DFT-PBEsol predicts that Ni on Co's site near Co on Si's site in cobalt disilicide (CoSi2) in Fm-3m (remark: not checked against measurements) has a formation energy relative to that of Ni on Si's site of 0.09 eV.